compound  symmetry  functional  remark  energy of mixing from RaI4 and RaBr4 in the P-1 structure [meV/atom]
Br1 I3 Ra1  P1  HSE06  doubtful: it includes the strain energy of another functional's geometry  -26.86
RaI2Br2  P1  PBEsol  doubtful: the cell and its end members may not have kept one structure  -6.016